With DFT-PBEsol, we obtain for a (111) slab of Br6 Cs2 Mn1 (~12 Å thick, indexed on the ordered crystal's axes, outermost Cs replaced by K) an average distance from each atom to its closest neighbor of 2.676 Å, a thickness d from the bottommost to the topmost atom of 8.895 Å and a distance from a substituted site to the nearest host atom in the film of 3.350 Å.
Calculations on the (001) facet of La1 Rh4 Sn6 (space group I-42m, #121) (thickness t = 9.6 Å) with DFT-r2SCAN yield an average distance from each atom to its closest neighbor of 2.662 Å, a slab thickness between the outermost nuclei of 8.995 Å and a min. internuclear distance of 2.562 Å.